{"compound": "Au6 La5 Sr1", "space_group": "Cmmm, orthorhombic", "system": "(100)-oriented surface, film thickness 7.9 Å", "method": "DFT (r2SCAN)", "electron work function [eV]": 2.79}